At the r2SCAN+rVV10 level, C$_{16}$H$_{12}$N$_{2}$O in P1 shows an average atomic basin volume of carbon from Bader analysis of 10.4 Å^3, an average atomic basin volume of hydrogen from Bader analysis of 6.7 Å^3, an average atomic basin volume of oxygen from Bader analysis of 12.8 Å^3 and an average atomic basin volume of nitrogen from Bader analysis of 23.5 Å^3.
At the r2SCAN+rVV10 level, Cu$_{3}$GaTe$_{4}$ in R3m shows an average atomic basin volume of copper from Bader analysis of 16.4 Å^3, an average atomic basin volume of gallium from Bader analysis of 18.8 Å^3 and an average atomic basin volume of tellurium from Bader analysis of 34.5 Å^3.
At the DFT-r2SCAN level, NbV$_{2}$Ga$_{2}$ in P4/mbm shows an average atomic basin volume of niobium from Bader analysis of 17.5 Å^3, an average atomic basin volume of vanadium from Bader analysis of 12.0 Å^3 and an average atomic basin volume of gallium from Bader analysis of 16.9 Å^3.
At the r2SCAN+rVV10 level, Sc$_{4}$NIBr$_{4}$ in C2/m shows an average atomic basin volume of scandium from Bader analysis of 11.6 Å^3, an average atomic basin volume of nitrogen from Bader analysis of 16.5 Å^3, an average atomic basin volume of iodine from Bader analysis of 38.3 Å^3 and an average atomic basin volume of bromine from Bader analysis of 31.9 Å^3.
At the DFT-r2SCAN level, RuRh$_{6}$Pt in P4/mmm shows an average atomic basin volume of ruthenium from Bader analysis of 13.4 Å^3, an average atomic basin volume of rhodium from Bader analysis of 13.6 Å^3 and an average atomic basin volume of platinum from Bader analysis of 15.9 Å^3.
At the DFT-r2SCAN level, ScCo$_{3}$C in Pm$\bar{3}$m shows an average atomic basin volume of scandium from Bader analysis of 9.8 Å^3, an average atomic basin volume of cobalt from Bader analysis of 12.5 Å^3 and an average atomic basin volume of carbon from Bader analysis of 8.8 Å^3.
According to DFT-r2SCAN, TiMoCo6 in Pmm2 has an average atomic basin volume of titanium from Bader analysis of 9.1 Å^3, an average atomic basin volume of molybdenum from Bader analysis of 13.8 Å^3 and an average atomic basin volume of cobalt from Bader analysis of 12.0 Å^3.
According to r2SCAN+rVV10, Li$_{3}$Sc$_{2}$PuTe$_{6}$ in C2/m has an average atomic basin volume of lithium from Bader analysis of 4.2 Å^3, an average atomic basin volume of scandium from Bader analysis of 11.9 Å^3, an average atomic basin volume of plutonium from Bader analysis of 22.5 Å^3 and an average atomic basin volume of tellurium from Bader analysis of 44.3 Å^3.
At the r2SCAN+rVV10 level, EuMg$_{2}$Bi$_{2}$ in P$\bar{3}$m1 shows an average atomic basin volume of europium from Bader analysis of 23.2 Å^3, an average atomic basin volume of magnesium from Bader analysis of 8.3 Å^3 and an average atomic basin volume of bismuth from Bader analysis of 57.1 Å^3.
According to r2SCAN+U, LiFe(SO$_{4}$)(OH) in P2$_{1}$/c has an average atomic basin volume of lithium from Bader analysis of 3.2 Å^3, an average atomic basin volume of iron from Bader analysis of 10.0 Å^3, an average atomic basin volume of hydrogen from Bader analysis of 1.8 Å^3, an average atomic basin volume of sulfur from Bader analysis of 3.4 Å^3 and an average atomic basin volume of oxygen from Bader analysis of 14.7 Å^3.
At the DFT-r2SCAN level, FeIr$_{5}$ in P$\bar{6}$2m shows an average atomic basin volume of iron from Bader analysis of 9.2 Å^3 and an average atomic basin volume of iridium from Bader analysis of 14.9 Å^3.
At the DFT-r2SCAN level, Sc5Co4Ni in P4/mmm shows an average atomic basin volume of scandium from Bader analysis of 10.8 Å^3, an average atomic basin volume of cobalt from Bader analysis of 20.3 Å^3 and an average atomic basin volume of nickel from Bader analysis of 20.2 Å^3.
At the DFT-r2SCAN level, Rh$_{5}$Sn in Cmmm shows an average atomic basin volume of rhodium from Bader analysis of 14.8 Å^3 and an average atomic basin volume of tin from Bader analysis of 14.0 Å^3.
According to DFT-r2SCAN, Li$_{2}$NpSe$_{3}$ in Cmmm has an average atomic basin volume of lithium from Bader analysis of 4.1 Å^3, an average atomic basin volume of neptunium from Bader analysis of 20.2 Å^3 and an average atomic basin volume of selenium from Bader analysis of 40.0 Å^3.
According to r2SCAN+rVV10, CsHoZnTe$_{3}$ in Cmcm has an average atomic basin volume of cesium from Bader analysis of 38.9 Å^3, an average atomic basin volume of holmium from Bader analysis of 17.1 Å^3, an average atomic basin volume of zinc from Bader analysis of 16.3 Å^3 and an average atomic basin volume of tellurium from Bader analysis of 46.4 Å^3.
At the DFT-r2SCAN level, Ca$_{2}$Mg$_{2}$Zn in R$\bar{3}$m shows an average atomic basin volume of calcium from Bader analysis of 17.5 Å^3, an average atomic basin volume of magnesium from Bader analysis of 28.8 Å^3 and an average atomic basin volume of zinc from Bader analysis of 42.0 Å^3.
According to DFT-r2SCAN, Pd$_{2}$Au$_{8}$Sn in C2/m has an average atomic basin volume of palladium from Bader analysis of 15.5 Å^3, an average atomic basin volume of gold from Bader analysis of 18.1 Å^3 and an average atomic basin volume of tin from Bader analysis of 16.4 Å^3.
According to r2SCAN+U, MnSiF$_{6}$ in R$\bar{3}$ has an average atomic basin volume of manganese from Bader analysis of 10.0 Å^3, an average atomic basin volume of silicon from Bader analysis of 2.3 Å^3 and an average atomic basin volume of fluorine from Bader analysis of 13.8 Å^3.
At the DFT-r2SCAN level, Y$_{6}$C$_{2}$O$_{3}$N in C2/m shows an average atomic basin volume of yttrium from Bader analysis of 13.6 Å^3, an average atomic basin volume of carbon from Bader analysis of 18.4 Å^3, an average atomic basin volume of oxygen from Bader analysis of 14.7 Å^3 and an average atomic basin volume of nitrogen from Bader analysis of 16.2 Å^3.
At the DFT-r2SCAN level, Sc$_{2}$InGe$_{2}$ in P4/mbm shows an average atomic basin volume of scandium from Bader analysis of 12.2 Å^3, an average atomic basin volume of indium from Bader analysis of 25.0 Å^3 and an average atomic basin volume of germanium from Bader analysis of 24.7 Å^3.
According to DFT-r2SCAN, Ti$_{8}$C$_{4}$Bi in C2/m has an average atomic basin volume of titanium from Bader analysis of 11.4 Å^3, an average atomic basin volume of carbon from Bader analysis of 14.3 Å^3 and an average atomic basin volume of bismuth from Bader analysis of 32.1 Å^3.
At the DFT-r2SCAN level, β-BiTaO$_{4}$ shows an average atomic basin volume of bismuth from Bader analysis of 18.1 Å^3, an average atomic basin volume of tantalum from Bader analysis of 9.1 Å^3 and an average atomic basin volume of oxygen from Bader analysis of 13.6 Å^3.
According to DFT-r2SCAN, CaRu2Ge2 in I4/mmm has an average atomic basin volume of calcium from Bader analysis of 13.5 Å^3, an average atomic basin volume of ruthenium from Bader analysis of 20.1 Å^3 and an average atomic basin volume of germanium from Bader analysis of 18.2 Å^3.
According to DFT-r2SCAN, Mn$_{2}$Pd$_{8}$S in P4/mmm has an average atomic basin volume of manganese from Bader analysis of 10.9 Å^3, an average atomic basin volume of palladium from Bader analysis of 16.2 Å^3 and an average atomic basin volume of sulfur from Bader analysis of 13.7 Å^3.